{"compound": "Mg2AgGaSe4", "space_group": "I-42m", "method": "r²SCAN", "remark": "doubtful", "direction-averaged hole mass mh (harmonic mean) [mₑ]": 0.591}
{"compound": "rhombohedral WS₂", "system": "sheared by +3.6% between the [112̄0] and [11̄00] axes", "method": "rVV10", "lowest q = 0 optical phonon frequency ν_opt (minus sign if imaginary) [cm^-1]": 276.9}
{"compound": "Sr₂CrNbO₆ (strontium chromium niobium oxide)", "space_group": "C2/m, no. 12", "system": "external pressure of 2 GPa", "method": "HSE", "remark": "not the ground state", "volume [Å³/atom]": 12.0}
{"compound": "CsCd₂BO₃BrCl", "space_group": "R3, no. 146", "method": "Hartree-Fock", "bulk elastic modulus [GPa]": 26}